manganese germanide (Mn3Ge2) (R-3m), (10-11) surface, d_slab = 8.4 Å / PBEsol (remark: doubtful) / computed band gap: 0.00 eV
kusachiite (Bi2CuO4), Pt_Bi defect, substituted fraction x = 1/8 / PBEsol+DMFT (remark: not the ground state) / largest lasting moment of a d shell in the paramagnet: 0.832 μB / largest instantaneous moment of a d shell: 0.947 μB
Zr2TaMoC4 (P2/m) / SevenNet-0 (machine-learned potential) / volume: 11.9 Å³/atom
magnesium silver aluminum sulfide (Mg2AgAlS4) (I-42m) / PBEsol / elastic constant C13: 56.58 GPa / elastic constant C33: 76.42 GPa / elastic constant C44: 26.81 GPa / Poisson's ratio (Hill average): 0.363 / longitudinal speed of sound in a polycrystal: 5.499 km/s / transverse speed of sound in a polycrystal: 2.550 km/s
magnesium cobalt arsenide (MgCoAs) (Pnma) / PBEsol / volume: 14.3 Å³/atom
baddeleyite TiO2, Te_Ti defect, substituted fraction x = 1/16 / r²SCAN+rVV10 / substitution energy: 8.08 eV
KSrBi, (10-10) film, about 10 Å thick / optPBE-vdW / work function: 3.69 eV
sodium scandium bismuth oxide (NaScBi2O6) (R3), Te_Bi defect (site 1 of 2), 12.5% Te substitution / HSE06 / computed widest gap near the Fermi level: 1.433 eV / computed gap between filled and empty levels: 0.000 eV